compound & symmetry & case & method & remark & result \\
\hline
monoclinic TiNb$_3$Si$_8$ & Cm & - & GGA-PBEsol & - & density of states within about 0.4 eV of the Fermi level 0.433 states/eV per atom; shear modulus (Hill average) 92.58 GPa; Young's modulus (Hill average) 232.8 GPa; highest zone-centre vibration of the computed cell 443.6 cm⁻¹; energy of mixing from NbSi2 and TiSi2 in the Cmcm structure 4.652 meV/atom; Poisson's ratio (Hill average) 0.257 \\
monoclinic YZrP$_2$ & C2/m & - & r2SCAN+SOC & - & density of states within about 0.4 eV of the Fermi level 0.363 states/eV per atom \\
monoclinic Fe$_6$Co$_4$NiPd & C2/m & - & DFT-LDA & - & density of states within about 0.4 eV of the Fermi level 1.122 states/eV per atom; spin polarisation near the Fermi level -54.85 %; largest spin moment on one atom 2.633 μB \\
monoclinic Mg$_2$Rh & C2/m & - & DFT-LDA & - & density of states within about 0.4 eV of the Fermi level 0.326 states/eV per atom \\
L10 ZnPt & - & - & HSE06 hybrid DFT & - & density of states within about 0.4 eV of the Fermi level 0.169 states/eV per atom; highest zone-centre vibration of the computed cell 214.6 cm⁻¹ \\
monoclinic Sc$_2$InTe$_2$S$_2$ & C2/m & - & HSE06 hybrid DFT & doubtful: it relaxed to a cell whose proportions differ from the given one's by over 8% & density of states within about 0.4 eV of the Fermi level 0.147 states/eV per atom; energy of mixing from Sc3Te2S2 and In3Te2S2 in the C2/m structure 1.907 meV/atom \\
monoclinic Mo$_3$TaSe$_6$Te$_2$ & P2/m & - & r2SCAN meta-GGA & - & density of states within about 0.4 eV of the Fermi level 0.504 states/eV per atom \\
monoclinic SrRuO$_4$F & C2/m & lattice parameters set to CaRuO$_4$F values & r2SCAN meta-GGA & - & density of states within about 0.4 eV of the Fermi level 0.366 states/eV per atom; spin polarisation near the Fermi level 91.67 %; largest spin moment on one atom 0.453 μB \\
orthorhombic Sc$_3$Zr$_2$TiCo$_6$ & Cmmm & ε$_{biax}$ = +2.4% in the (001) plane, all other strains zero & GGA-PBEsol & - & density of states within about 0.4 eV of the Fermi level 0.761 states/eV per atom; spin polarisation near the Fermi level 8.19 %; largest spin moment on one atom 0.714 μB; energy relative to the unstrained cell 16.83 meV/atom; mean in-plane stress, positive in tension 7.305 GPa \\
tetragonal FeIr$_3$ & P4/mmm & +1.5% (001) biaxial strain & PBEsol+SOC & - & density of states within about 0.4 eV of the Fermi level 1.103 states/eV per atom; largest spin moment on one atom 2.361 μB; largest orbital moment on one atom, in size 0.113 μB \\
Ta4Nb4NiPd3 & I4mm & - & GGA-PBEsol & - & density of states within about 0.4 eV of the Fermi level 0.779 states/eV per atom; energy of mixing from TaNbPd and TaNbNi in the P4/nmm structure 9.729 meV/atom \\
monoclinic La$_6$As$_2$PSb$_3$ & C2/m & - & HISS & - & density of states within about 0.4 eV of the Fermi level 0.072 states/eV per atom; energy of mixing from La2AsSb and La2PSb in the R-3m structure 1.095 meV/atom \\
monoclinic Sr$_2$CaIn$_3$Bi$_6$ & C2/m & - & r2SCAN meta-GGA & - & density of states within about 0.4 eV of the Fermi level 0.432 states/eV per atom; shear modulus (Hill average) 14.40 GPa; Young's modulus (Hill average) 38.39 GPa; highest zone-centre vibration of the computed cell 153.2 cm⁻¹; energy of mixing from SrInBi2 and CaInBi2 in the P4/mmm structure -0.192 meV/atom; Poisson's ratio (Hill average) 0.333 \\
B1 YS & - & - & revTPSS & - & density of states within about 0.4 eV of the Fermi level 0.428 states/eV per atom \\
W3TaSe4Te4 & Pmm2 & - & rMGGAC & - & density of states within about 0.4 eV of the Fermi level 0.223 states/eV per atom \\
hexagonal CoS & - & - & DFT-LDA & - & density of states within about 0.4 eV of the Fermi level 0.857 states/eV per atom \\
AgGe2P3 & Cm & - & vdW-DF2 & - & density of states within about 0.4 eV of the Fermi level 0.187 states/eV per atom \\
trigonal ZrNb$_3$S$_8$ & P-3m1 & - & BEEF-vdW & - & density of states within about 0.4 eV of the Fermi level 0.526 states/eV per atom \\
Hf2ZrN2 & C2/m & - & HSE06 hybrid DFT & - & density of states within about 0.4 eV of the Fermi level 0.261 states/eV per atom \\
TaWNb8 & P-1 & - & optB88-vdW & - & density of states within about 0.4 eV of the Fermi level 1.250 states/eV per atom \\
monoclinic Pd$_6$AgAu$_3$Sn$_2$ & Cm & - & r2SCAN meta-GGA & - & density of states within about 0.4 eV of the Fermi level 0.299 states/eV per atom; highest zone-centre vibration of the computed cell 186.8 cm⁻¹; energy of mixing from Pd3Ag2Sn and Pd3Au2Sn in the Cmmm structure -4.238 meV/atom \\
rock-salt InN & Fm-3m & - & PBEsol+SOC & - & density of states within about 0.4 eV of the Fermi level 0.170 states/eV per atom \\
RbRuO3 & R-3m & - & LDA+U & - & density of states within about 0.4 eV of the Fermi level 0.368 states/eV per atom \\
rhombohedral In$_4$Ga$_3$N$_2$As$_5$ & R3m & - & GGA-PBEsol & - & density of states within about 0.4 eV of the Fermi level 0.159 states/eV per atom \\
monoclinic Y$_3$GeTeSe & C2 & - & BLYP & - & density of states within about 0.4 eV of the Fermi level 0.346 states/eV per atom \\
cubic RbTaF$_3$ & Pm-3m & - & MS-PBEl & doubtful: a missing or small moment may come from starting with too little spin, or none & density of states within about 0.4 eV of the Fermi level 0.974 states/eV per atom \\
hexagonal Si$_3$Sb$_4$ & P6$_3$/m & - & r2SCAN+SOC & doubtful & density of states within about 0.4 eV of the Fermi level 0.273 states/eV per atom \\
monoclinic LaHgHfSb$_3$ & P2$_1$/m & - & r2SCAN-L & - & density of states within about 0.4 eV of the Fermi level 0.362 states/eV per atom \\
rhombohedral Nb$_2$VS$_3$ & R32 & - & GGA-PBEsol & - & density of states within about 0.4 eV of the Fermi level 0.683 states/eV per atom; energy of mixing from NbS and VS in the P-6m2 structure 22.24 meV/atom; shear modulus (Hill average) 112.3 GPa; Young's modulus (Hill average) 282.1 GPa; highest zone-centre vibration of the computed cell 408.3 cm⁻¹; Poisson's ratio (Hill average) 0.256 \\
Ni3PtN & Pm-3m & - & r2SCAN+rVV10 & - & density of states within about 0.4 eV of the Fermi level 1.246 states/eV per atom \\
monoclinic ScHfGe$_4$ & Pm & - & r2SCAN+SOC & - & density of states within about 0.4 eV of the Fermi level 0.279 states/eV per atom \\
YTiB4 & Pmmm & - & r2SCAN meta-GGA & - & density of states within about 0.4 eV of the Fermi level 0.228 states/eV per atom; shear modulus (Hill average) 179.3 GPa; Young's modulus (Hill average) 413.5 GPa; highest zone-centre vibration of the computed cell 889.8 cm⁻¹; energy of mixing from YB2 and TiB2 in the P6/mmm structure 100.3 meV/atom; Poisson's ratio (Hill average) 0.153 \\